| formula | symmetry | case | method | remark | average ε∞ | orientationally averaged refractive index in the long-wavelength limit |
|---|---|---|---|---|---|---|
| CoLaO₆Po | P312 | +4.5% biaxial strain in the (0001) plane, other dimensions held | PBEsol | doubtful | 11.19 | 3.345 |